DFT results

Au₅Bi (P2/m) by HSE12 (remark: doubtful: it relaxed to a cell whose proportions differ from the given one's by over 8%) → computed bandgap 0.00 eV
Ag₂Sn₃GeAs₆ (P1) by HISS → V/N 26.2 Å³/atom
VCo₇ (P6̄m2) by SevenNet-l3i5 (machine-learned potential) (remark: without LO-TO splitting) → top zone-centre optical mode 298 1/cm
ZrNbVN₃ (Imm2), -2.4% (001) biaxial strain by AM05 → magnetic moment 0.00 μB per atom
V₂MoSe₆ (P6̄m2), uniaxially strained by -1% along [112̄0] by rev-vdW-DF2 → magnetic moment 0.19 μB per atom
BaGa₄O₇ (Pmn2₁) by r²SCAN → computed bandgap 3.40 eV
C₈O₄Se₂ (Pnnm), at a pressure of 0.5 GPa by HSE06+D3 → computed lowest direct band-gap energy E_dir 2.149 eV
Rb₂GeClBr₃ (Immm) by r²SCAN → onset of the high-absorption region (α ≥ 10/μm) 1.885 eV, refractive index at 589 nm 2.151, refractive index at 193 nm 1.441, k at 193 nm 0.565
NiGe₂ (nickel digermanide) (Cmce) by PBEsol → V/N 14.7 Å³/atom
FeSi (iron monosilicide) (Pm3̄m), biaxially strained by +1.5% in the (111) plane, cell otherwise fixed by vdW-DF3-opt2 → computed bandgap 0.00 eV [experiment: unstrained FeSi (P213): band gap 0.04 eV (approximate value, correlation-induced gap)]
Zn₃PbTe₄ (Pm3̄m) by r²SCAN → mass density 7.136 g/cm³, mean NN distance 2.984 Å, lattice constant a 5.969 Å, ⟨dNN⟩ (Zn site, 6-fold coordination) 2.984 Å
Mn2NiAl3 (P4/mmm) by MACE-MPA-0 (machine-learned potential) → K0 138 GPa